DFT results

compound & space group & system & theory & remark & result \\
\hline
hydroxylated monoclinic HfO$_{2}$(001) surface (7.6 bridging OH/nm²) & - & surface Hf atom (bonded to 6 O, and to O of the adsorbate; 1.0 Å below the adsorbate-free surface's top heavy atom) beside the adsorbed product of the step O-Hf(NMe2)3* + H2O → O-Hf(NMe2)2(OH)* + HNMe2 (earlier: Hf(NMe2)4 binds at O-H and loses NMe2 as HNMe2), coverage = 0.95/nm2 & PBEsol ΔSCF on r2SCAN+rVV10 geometries & its lab check passed, but had no case like this; the product may have lower forms; less sure for a transition metal in a compound & Hf 4f7/2 relative binding energy (substrate line set to zero) -0.07 eV \\
SiO$_{2}$(101) (α-cristobalite, 4.9 single silanols/nm²) & - & band of the Hf-O stretch of O bonded to C and Hf (the lower in wavenumber of 2 such; one mode per cell) at the reacting site after the step O-H* + Hf(OEt)4 → O-Hf(OEt)3* + EtOH, 1.6 nm² surface cell & GGA-PBEsol & not checked against measurements; the product may have lower forms & absolute IR intensity A per cell (E-field perpendicular to the surface) 9.6 km/mol \\
hexagonal lanthanum(III) oxide & - & Zn incorporated on the La sublattice (ZnLa), charge 0, spin 1/2, about Cs symmetry, nucleus: La with 7 O at 2.34 to 2.80 Å, 2.8 Å from the atom with the most spin, mean of 2 alike & DD-PBE0 on HSE06 geometries & a lower, rearranged state exists & local spin population from Voronoi analysis -0.005 electrons \\
surface reaction CH$_{3}$OH(ads) → CH$_{3}$O(ads) + H(ads) on Ru(10$\bar{1}$5) precovered with 1.8 ethylcyclopentadienyl groups per nm² & - & supercell area of 1.69 nm² & harmonic transition-state theory on r2SCAN+rVV10//rev-vdW-DF2 & the same calculation in rev-vdW-DF2 missed its lab check on clean surfaces' barriers & 200 °C forward rate constant, log10(k/s⁻¹) 9.6; 300 °C forward rate constant, log10(k/s⁻¹) 10.2; 400 °C forward rate constant, log10(k/s⁻¹) 10.6; log10 of the reverse rate constant in s⁻¹ at 300 °C, per site at unit coverages -1.1 \\
theta-aluminium oxide & C2/m, monoclinic & Ga-vacancy pair (GaAl–VO), charge +1, spin 1/2, on the Al site with 4 O at a mean 1.77 Å and the O site with 3 Al at a mean 1.83 Å, about Cs symmetry, nucleus: O with 3 Al at 1.77 to 1.89 Å, 3.39 Å from the atom with the most spin, mean of 2 alike & r2SCAN on HSE06 geometries & this charge is never the stable one; in a test radical the isotropic part was over 25% off the all-electron value & ¹⁷O Fermi contact term -6.97 MHz; ¹⁷O anisotropic HFCC A$_{aniso}$ (A∥ = A$_{iso}$ + 2A_aniso) -2.14 MHz \\
Cl-terminated Si(100)-(2×1) (one Cl per dimer atom) & - & Ti atom (in C4H12O4Ti; bonded to 4 O, and to Cl of the surface) of reacted Ti(OMe)4 (turned into C4H12ClO4Ti (with Cl from the slab, on Si)), coverage = 0.85/nm2 & r2SCAN ΔSCF on r2SCAN+rVV10 geometries & not checked against measurements; other products may be lower; less sure for a transition metal in a compound & initial-state part of the Ti 2p3/2 shift (relative to Ti bonded to 4 O in gaseous Ti(OMe)4) 1.72 eV \\
rutile SnO2 & P42/mnm & N on O's site, net spin 1 μB at charge +4 and 2 μB at charge +3, in a metastable form at charge +3 & r²SCAN & it has rearranged away from the named sites; the same atoms are lower as another defect; one charge is never the lowest (negative U) & ΔQ (+4/+3) 2.22 amu^½ Å; maximum atomic displacement between charge states +4 and +3 0.12 Å \\